formula, symmetry, functional, G₀W₀ quasiparticle gap opening relative to HSE06 [eV]
Y3IrO6, R-3, derived from G0W0 from HSE06, 0.81